Calculated properties

Calculations on PdZnIn4 [P4/mmm] with PET-OMat-S (machine-learned potential) yield an elastic stiffness c44 of 21.33 GPa, a νH of 0.318, a longitudinal wave velocity of the polycrystalline aggregate of 3.114 km/s, a transverse elastic wave velocity in the polycrystal of 1.608 km/s and a ΘD (elastic) of 187.0 K.
Calculations on PbMnZnF6 [P312] (on the lattice of BaMnZnF6) with PBEsol+DMFT yield a largest local d moment surviving at long times in the paramagnet of 4.922 μ_B and a largest instantaneous d-shell magnetic moment of 4.930 μ_B.
With r2SCAN+rVV10, we obtain for C10H8Br2I2N2Pd [P-1] (remark: doubtful) an electron effective mass of 3.10 m0.
With r2SCAN+rVV10, we obtain for carbon diselenide (CSe₂) [No. 136] a D_calc of 3.092 g cm⁻³, an average nearest-neighbor distance of 1.691 Å, a lattice constant a of 5.810 Å, a length of lattice vector c of 5.406 Å and an average distance from the Se site to its first coordination shell of 1.691 Å.
Calculations on NaLaTl2I6 [R3] with GGA-PBEsol yield a V/N of 43.5 Å³/atom.
Calculations on Cd₂HgS₃ [No. 44] with GGA-PBEsol yield a transverse elastic wave velocity in the polycrystal of 1.718 km/s and a ΘD (elastic) of 197.1 K.
With SevenNet-0 (machine-learned potential), we obtain for CdIn2O4 [R3m] a VRH shear modulus G of 39.06 GPa, an isotropic Young's modulus in the Voigt–Reuss–Hill (VRH) scheme of 106.4 GPa, an elastic stiffness c11 of 191.3 GPa, an elastic stiffness c12 of 103.2 GPa, an elastic stiffness c13 of 94.84 GPa and an elastic stiffness c33 of 192.5 GPa.
With HSE, we obtain for HgSc₄Zr [No. 123] a bulk modulus K of 56 GPa.
With r²SCAN, we obtain for Sc2Ru3Co [R-3m] a longitudinal wave velocity of the polycrystalline aggregate of 5.604 km/s, a transverse elastic wave velocity in the polycrystal of 2.546 km/s and a ΘD (elastic) of 342.5 K.
Calculations on Co₄Ga₂MgV [No. 123] with r²SCAN yield a V/N of 11.9 Å³/atom.
Calculations on RbCuF6 [R-3] (on the lattice of RbAuF6) with PBEsol+DMFT yield a calculated bandgap energy of 2.51 eV.
With LDA, we obtain for AgPd₇ [No. 225] an electronic DOS in a window of about ±0.2 eV centered on the Fermi energy of 1.597 states/eV per atom, a VRH shear modulus G of 59.84 GPa, an isotropic Young's modulus in the Voigt–Reuss–Hill (VRH) scheme of 164.6 GPa, an elastic stiffness c11 of 262.4 GPa, an elastic stiffness c12 of 199.2 GPa and an elastic stiffness c44 of 91.61 GPa.
Calculations on La4MoSbSe2 [P2/m] with SevenNet-l3i5 (machine-learned potential) yield a wavenumber of the lowest-lying optical phonon at the Brillouin zone centre (negative if imaginary) of 18.32 cm^-1.
Calculations on CaPt₄Sb₄Sr [No. 99] (biaxially strained by +4.5% in the (001) plane) with MACE-MPA-0 (machine-learned potential) yield a strain energy of 18.50 meV per atom and a mean biaxial stress (tension positive) of 2.795 GPa.
With OFR2, we obtain for Al₅Cu₂Ni₂Rh [No. 99] (biaxially strained by -0.5% in the (001) plane) an electronic DOS in a window of about ±0.2 eV centered on the Fermi energy of 0.340 states/eV per atom.
With PET-OMAD-S (machine-learned potential), we obtain for Ge₃Mg₃Pd₂Ru [No. 189] a bulk modulus K of 111 GPa.
Calculations on LiGeBiSe3 [P3m1] with r²SCAN yield a formation enthalpy of -0.58 eV/atom.
Calculations on CoNiPt [No. 156] with SevenNet-0 (machine-learned potential) yield a V/N of 12.8 Å³/atom.
Calculations on C₄H₂₀B₄Cl₂N₂O₆ [No. 2] (P = 0.5 GPa) with rVV10 yield a V/N of 9.1 Å³/atom.
Calculations on F₆MgV [No. 225] with PBEsol+DMFT yield a largest local d moment surviving at long times in the paramagnet of 0.978 μ_B and a largest instantaneous d-shell magnetic moment of 1.373 μ_B.
Calculations on Fe₆MnNi₇ [No. 123] with PBEsol+DMFT yield a largest local d moment surviving at long times in the paramagnet of 2.384 μ_B and a largest instantaneous d-shell magnetic moment of 2.901 μ_B.
With vdW-DF-cx, we obtain for Mg₂N₄SiTi [No. 6] (remark: doubtful: it includes the strain energy of another functional's geometry) a total-energy difference E − E(ordered Pmn21) of 21.79 meV per atom.
Calculations on TiAl7 [Fm-3m] (+1% biaxial strain in the (001) plane) with GGA-PBEsol yield an electronic DOS in a window of about ±0.2 eV centered on the Fermi energy of 0.656 states/eV per atom, a strain energy of 1.386 meV per atom and a mean biaxial stress (tension positive) of 1.416 GPa.
With GGA-PBEsol, we obtain for N₂O₆Zn [No. 205] (ε = -2.4% along [110], all other strain components zero) a calculated bandgap energy of 3.30 eV.